[r2SCAN meta-GGA] InGaZnO₄ (amorphous, quench rate = 270 K/ps), O atom (bonded to 1 In, 1 Ga and 1 Zn; 3.40 Å from the defect) at interstitial H (charge -1; as a hydroxyl; nearest metals Ga at 2.2 Å, Ga at 2.3 Å, Ga at 2.6 Å, Zn at 2.7 Å and Ga at 2.8 Å) (remark: such values missed their lab check; a learned potential made the glass; metals trap two of the electrons, and in HSE06 such forms are almost never as stable as charge +1; includes a lasting rearrangement of the glass): quadrupole coupling C_Q of ¹⁷O = 5.12 MHz, field-gradient asymmetry η = 0.71